First-principles data

## LaNpO4 in R-3m
r2SCAN+U results
calculated least direct gap: 1.16 eV

## PdPtS2 in P42/m
r2SCAN results
bulk modulus: 135 GPa

## MnPdO4 in P21212
r2SCAN+U results
shear modulus: 116 GPa
Young's modulus: 296 GPa

## BaMnAlF7 in C2/c
r2SCAN+U results
largest atomic moment: 4.23 μB
magnetisation: 0.00 T
lead of parallel spins over the best other order: -6 meV per magnetic atom

## LaGdCuTiO6 in P-1
HSE06, on the structure from r2SCAN+U, of the electrons alone, at long wavelengths results
birefringence: 0.072
refractive index: 2.211

## InSbO4 in Cmmm
r2SCAN+rVV10 with independent particles and HSE06's gap results
spread of the onset of absorption between polarisations: 0.46 eV
electronic permittivity by independent particles: 3.81
limiting solar efficiency of a film 500 nm thick: 1.8 %
absorption coefficient at 589 nm: 0.00 per μm

## DyGa3 in R-3m
r2SCAN results
formation energy: -0.6 eV per atom

## LaTaO4 in Pca21
r2SCAN results
formation energy: -3.5 eV per atom